{"formula": "a Zn vacancy with added H near the interface of amorphous Al2O3 on ZnO(11-20)", "case": "2.3 Å into the ZnO from interface 1", "xc": "hybrid DFT (HSE06)", "remark": "one site in one model; one charge is only metastable; the defect moves or rebonds away from this site; this method missed its lab check", "thermodynamic charge transition level ε(+3/+2) referenced to the ZnO valence band maximum [eV]": -0.03}